Simulation summary

The (100) surface of YbNi2B2C [I4/mmm] (5.2 Å film) was studied in r2SCAN, where its work function equals 4.02 eV. A sheet of LaH2I [R-3m] (2 layers) was studied in LDA, where its computed band gap equals 1.98 eV. Within r2SCAN+D3(BJ), silver on a lattice site (AgSe) in trigonal Se [P3_121] (11.1% Ag) is found to have a lattice constant c of 5.005 Å, a mean distance from the doped site to its 2 nearest neighbours of 2.620 Å and a change in volume per atom of -8.561 %. A neutral nitrogen vacancy (VN) in In3NAsSb [Cm] (36-atom cell, from the pure elements) was studied in r2SCAN+D3(BJ), where its formation energy equals 0.32 eV. Within LDA, the Zr3Co2PdAl3(10-10) surface [P-62m] (18.0 Å film) (remark: doubtful: it includes the strain energy of another functional's geometry) is found to have a surface energy of 2.37 J/m2. A neutral Pd-on-Nb antisite in TiNbPdZn [P4mm] (32-atom cell, from the pure elements) was studied in r2SCAN, where its formation energy equals -0.37 eV. the Ni2ZrGe2(100) surface [I4/mmm] (3.8 Å film) was studied in HSE12s, where its computed band gap equals 0.00 eV. Within HSE06, ordered Ga0.8Al0.2As [I-4m2] is found to have a computed widest gap near the Fermi level of 1.591 eV and a computed gap between filled and empty levels of 1.591 eV. When Ga0.8Al0.2As (alloy, F-43m) is measured, the band gap is 1.7 eV (film, host layers of quantum well solar cell). The (11-20) surface of Sr2AgO2Br [R-3m] (8.0 Å film) was studied in r2SCAN, where its surface energy equals 0.66 J/m2. Within PBEsol, a neutral gallium vacancy (VGa) (next to 2 As and 2 Sb) in Ga6PAs2Sb3 [Cm] (36-atom cell) (remark: doubtful) is found to have a net spin moment of the cell of 0.151 μB and a largest spin moment on one atom of 0.017 μB. the Zr2CoGe2(010) surface [C2/m] (7.9 Å film) was studied in r2SCAN, where its work function equals 4.28 eV. Within PBE0, In substituting for Pb (site 1 of 2) in LiScPb2O6 [R3] (7.14% In) is found to have a net spin moment of the cell of 1 μB and a largest spin moment on one atom of 0.235 μB.